First-principles data

Calculations on Sr3CaPa2P6 (C2/m) with r²SCAN+rVV10 shifted to the HSE06 gap yield a refractive index in the long-wavelength limit of 3.19, an electronic contribution to the dielectric constant of 10.2, a refractive index n (λ = 589 nm) of 4.14, an optical birefringence (λ → ∞) of 0.207, a refractive-index anisotropy at 589 nm of 0.826 and a lowest photon energy with direct absorption coefficient α_dir ≥ 1 μm⁻¹ of 1.71 eV.